First-principles data

Crystal & Space group & Case & Functional & Remark & Result \\
\hline
Zr2NiAg & #225 & - & r²SCAN & - & density of states within about 0.2 eV of the Fermi level 1.287 states/eV per atom; mean Fermi velocity 3.125 10⁵ m/s \\
YNiAgZn & R3m & - & SevenNet-l3i5 (machine-learned potential) & - & bulk modulus 79 GPa \\
Sr4S2BrCl3 & #8 & - & r²SCAN & - & density 3.220 g/cm³; mean distance to the nearest neighbour 2.930 Å; lattice constant a 20.08 Å; lattice constant b 4.387 Å; lattice constant c 7.598 Å; β of the conventional cell 112.2 ° \\
CoSr2I6 & #12 & - & PBEsol+SOC & - & largest spin moment on one atom 2.312 μB; largest orbital moment on one atom, in size 0.241 μB \\
Mg3CuZn2 & P4/mmm & - & PET-MAD-S 1.6 (machine-learned potential) & doubtful: it relaxed to a cell whose proportions differ from the given one's by over 8% & formation energy -0.09 eV per atom \\
Ag8Al & #139 & +3% biaxial strain in the (110) plane, other dimensions held & GGA-PBEsol & without LO-TO splitting & highest zone-center phonon frequency 177 cm⁻¹ \\
Ga2SeS & C2/m & - & PET-OMat-S+D3(BJ) (machine-learned potential) & - & volume 23.1 Å³ per atom \\
LaZn4Pd & #216 & - & HISS & - & volume 18.0 Å³ per atom \\
BaPbW2O6 & #225 & - & r²SCAN & - & density of states within about 0.4 eV of the Fermi level 0.371 states/eV per atom; highest zone-centre vibration of the computed cell 656.2 cm⁻¹ \\
Cs2ZnO2 & #72 & - & r²SCAN & - & density 5.323 g/cm³; mean distance to the nearest neighbour 2.412 Å; lattice constant a 7.211 Å; lattice constant b 11.47 Å; lattice constant c 5.478 Å; mean distance from the Cs site to its 10 nearest neighbours 3.333 Å \\
Hf2TiN & Immm & - & HSE & - & volume 16.2 Å³ per atom \\
Ta3Mo3Sb2 & R32 & - & GGA-PBEsol & - & lowest optical phonon at the zone centre (negative if imaginary) 100.5 cm⁻¹; resistivity from phonons at 300 K (in the basal plane) 28.44 μΩ cm; resistivity from phonons at 300 K (along c) 27.50 μΩ cm; electron-phonon coupling constant λ 0.457; electrons' mean free path at 300 K 4.861 nm \\